Computed values

## amorphous HfO2 with 6.7 OH per nm², reaction O-H* + HfCl4 → O-HfCl3* + HCl at a full inhibitor layer of FC6H4NH2 (bound by FC6H4NH2 + OH* → C6H5NF* + H2O; 3.3 per nm²), 1.19 nm² cell
ωB97M-V//r2SCAN+rVV10 results
remark: not checked against measurements; from a constrained structure, not a true saddle; one patch of a glass that a learned potential made; the top may be a constrained point on the way into the layer
ETS − E(separated reactants): -0.53 eV
inhibitor-induced shift in transition-state energy (inhibited minus uninhibited surface, each at its best site): 1.07 eV